crystal & symmetry & theory & remark & maximum polar-mode LO frequency ω$_{LO}$ [cm⁻¹] \\
\hline
NdP$_3$O$_9$·3H$_2$O & P$\bar{6}$ & r2SCAN meta-GGA & - & 3755 \\
Ca2ZrF8 & I-42m & r2SCAN meta-GGA & has imaginary modes & 627 \\